Simulation summary

We ran MACE-MPA-0 (machine-learned potential) on MgAu5As (P4/mmm, No. 123) and found that its elastic stiffness coefficient c44 is 18.62 GPa, its Poisson's ratio (Voigt–Reuss–Hill average) is 0.417, its longitudinal wave velocity of the polycrystalline aggregate is 2.897 km/s, its isotropic aggregate V_S is 1.094 km/s and its θ_D from elastic constants is 137.9 K. When MgTiIrIn (F-43m, No. 216) is calculated with r²SCAN, the elastic stiffness coefficient c44 is 80.22 GPa, the Poisson's ratio (Voigt–Reuss–Hill average) is 0.360, the longitudinal wave velocity of the polycrystalline aggregate is 4.684 km/s, the isotropic aggregate V_S is 2.187 km/s and the θ_D from elastic constants is 287.5 K. When RbKCdTe2 (I-4m2) is calculated with PET-MAD-S 1.6+D3(BJ) (machine-learned potential), the elastic stiffness coefficient c44 is 0.87 GPa, the Poisson's ratio (Voigt–Reuss–Hill average) is 0.388, the longitudinal wave velocity of the polycrystalline aggregate is 2.314 km/s, the isotropic aggregate V_S is 0.991 km/s and the θ_D from elastic constants is 99.26 K. When InNiSn (F-43m, No. 216) is calculated with HSEsol, the elastic stiffness coefficient c44 is 45.50 GPa, the Poisson's ratio (Voigt–Reuss–Hill average) is 0.299, the longitudinal wave velocity of the polycrystalline aggregate is 4.453 km/s, the isotropic aggregate V_S is 2.382 km/s and the θ_D from elastic constants is 297.8 K.